Simulation summary

| Formula | Space group | Case | Method | Remark | Result |
|---|---|---|---|---|---|
| monoclinic Au5Pt | C2/m | - | DFT-HSE06 | - | density of states N(E) averaged over approximately E_F ± 0.2 eV 0.253 states/eV per atom |
| monoclinic InPdSr | C2/m | - | HISS | - | density of states N(E) averaged over approximately E_F ± 0.2 eV 0.483 states/eV per atom |
| Mg3RhGa2 | Immm | - | DFT-PBEsol | - | density of states N(E) averaged over approximately E_F ± 0.2 eV 0.465 states/eV per atom |
| cubic V2W | Fd-3m | - | LAK | - | density of states N(E) averaged over approximately E_F ± 0.2 eV 0.473 states/eV per atom |
| tetragonal ordered Ti0.5Hf0.5CuGe2 | P4mm | - | r2SCAN-L | - | density of states N(E) averaged over approximately E_F ± 0.2 eV 0.452 states/eV per atom |
| trigonal AgPt2LaSi2 | P-3m1 | - | AM05 | - | density of states N(E) averaged over approximately E_F ± 0.2 eV 0.554 states/eV per atom |
| orthorhombic WHfO4 | Cmmm | - | DFT-PBEsol | - | density of states N(E) averaged over approximately E_F ± 0.2 eV 0.732 states/eV per atom; Voigt–Reuss–Hill shear modulus 74.47 GPa; Young's modulus (Voigt–Reuss–Hill average) 203.1 GPa; ν_VRH 0.364; longitudinal wave velocity of the polycrystalline aggregate 5.910 km/s; transverse sound velocity v_t of the polycrystalline aggregate 2.735 km/s |
| MgAu2Sn | P4/mmm | - | HISS | - | density of states N(E) averaged over approximately E_F ± 0.2 eV 0.297 states/eV per atom |
| orthorhombic PdLa | Cmcm | - | DFT-HSE06 | - | density of states N(E) averaged over approximately E_F ± 0.2 eV 0.596 states/eV per atom; Fermi-surface average of v_F 5.703 10⁵ m/s |
| cubic Ga7Hg | Fm-3m | - | DFT-PBEsol | - | density of states N(E) averaged over approximately E_F ± 0.2 eV 0.394 states/eV per atom |
| CoPt8 | I4/mmm | at 15 GPa | DFT-PBEsol | doubtful: two programs disagree under PBEsol | density of states N(E) averaged over approximately E_F ± 0.2 eV 1.295 states/eV per atom; largest local magnetic moment (spin contribution) 2.043 μ_B |
| La3MgN | P4/mmm | on the lattice of La3ZnN | DFT-HSE06 | - | density of states N(E) averaged over approximately E_F ± 0.2 eV 0.734 states/eV per atom |
| orthorhombic GaZnY2 | Amm2 | - | r2SCAN-L | - | density of states N(E) averaged over approximately E_F ± 0.2 eV 0.953 states/eV per atom; Fermi-surface average of v_F 2.783 10⁵ m/s |
| rhombohedral CuBa | R-3m | - | vdW-DF2 | - | density of states N(E) averaged over approximately E_F ± 0.2 eV 0.533 states/eV per atom |
| tetragonal Al5Ni4Nb | P4/mmm | - | DFT-r2SCAN | - | density of states N(E) averaged over approximately E_F ± 0.2 eV 0.372 states/eV per atom |
| tetragonal NbTa2MoC4 | P4/mmm | - | DFT-r2SCAN | - | density of states N(E) averaged over approximately E_F ± 0.2 eV 0.369 states/eV per atom |
| rhombohedral In4Au2Cu | R-3m | - | AM05 | - | density of states N(E) averaged over approximately E_F ± 0.2 eV 0.388 states/eV per atom |
| black P | Cmce | +4.5% shear strain between [100] and [001] | r2SCAN+D3(BJ) | - | density of states N(E) averaged over approximately E_F ± 0.2 eV 0.020 states/eV per atom; strain energy 7.966 meV atom⁻¹; σ_shear 2.915 GPa |
| tetragonal PdBaGeSi2 | I4mm | - | DFT-PBEsol | - | density of states N(E) averaged over approximately E_F ± 0.2 eV 0.341 states/eV per atom; Voigt–Reuss–Hill shear modulus 48.31 GPa; Young's modulus (Voigt–Reuss–Hill average) 121.9 GPa; elastic stiffness constant C11 144.2 GPa; elastic stiffness constant C12 57.37 GPa; elastic stiffness constant C13 57.34 GPa |
| Sc4AgAl3 | Pmmm | - | TPSS | - | density of states N(E) averaged over approximately E_F ± 0.2 eV 0.690 states/eV per atom |
| tetragonal ordered Zr0.5Ti0.5PdCuIn | P-4m2 | - | r2SCAN+SOC | - | density of states N(E) averaged over approximately E_F ± 0.2 eV 0.447 states/eV per atom |
| orthorhombic AgPdO2 | Pmna | - | DFT-PBEsol | - | density of states N(E) averaged over approximately E_F ± 0.2 eV 0.534 states/eV per atom |
| hexagonal Cu2Ag | P6_3/mmc | - | DFT-HSE06 | - | density of states N(E) averaged over approximately E_F ± 0.2 eV 0.233 states/eV per atom |
| V6WMo | Amm2 | - | rSCAN | - | density of states N(E) averaged over approximately E_F ± 0.2 eV 1.299 states/eV per atom |
| orthorhombic NbHf2VC4 | Pmmm | - | DFT-PBEsol | - | density of states N(E) averaged over approximately E_F ± 0.2 eV 0.386 states/eV per atom; Voigt–Reuss–Hill shear modulus 202.7 GPa; Young's modulus (Voigt–Reuss–Hill average) 488.1 GPa; ν_VRH 0.204; longitudinal wave velocity of the polycrystalline aggregate 7.282 km/s; transverse sound velocity v_t of the polycrystalline aggregate 4.440 km/s |
| BaNiSn3 | I4mm | -1% biaxial strain in the (001) plane | SG4 | - | density of states N(E) averaged over approximately E_F ± 0.2 eV 0.343 states/eV per atom; strain energy 2.065 meV atom⁻¹; mean in-plane stress (negative in compression) -1.321 GPa |
| hexagonal GaTi4B2S | P-6m2 | - | AM05 | - | density of states N(E) averaged over approximately E_F ± 0.2 eV 0.538 states/eV per atom |
| trigonal Zn2YGe2 | P-3m1 | - | DFT-PBEsol | - | density of states N(E) averaged over approximately E_F ± 0.2 eV 0.382 states/eV per atom; Drude plasma energy ħω_p averaged over directions 5.342 eV; Drude ħω_p (ab-plane component) 5.183 eV; ħω_p,c 5.647 eV; orientation-averaged ρλ product 13.69 10⁻¹⁶ Ω m²; basal-plane resistivity scaling figure of merit (ρ_0λ) 14.26 10⁻¹⁶ Ω m² |
| Ta4NbW5 | P4/mmm | - | DFT-r2SCAN | - | density of states N(E) averaged over approximately E_F ± 0.2 eV 0.693 states/eV per atom |
| orthorhombic Ni2LaCaSi4 | Amm2 | - | DFT-PBEsol | - | density of states N(E) averaged over approximately E_F ± 0.2 eV 0.422 states/eV per atom |
| CaMgAu2 | P4/mmm | +2.4% shear strain between [100] and [001] | DFT-HSE06 | - | density of states N(E) averaged over approximately E_F ± 0.2 eV 0.355 states/eV per atom; Fermi-surface average of v_F 8.778 10⁵ m/s; strain energy 0.945 meV atom⁻¹; σ_shear 0.591 GPa |
| hexagonal AgPdSr2P2 | P-6m2 | - | r2SCAN-L | - | density of states N(E) averaged over approximately E_F ± 0.2 eV 0.235 states/eV per atom |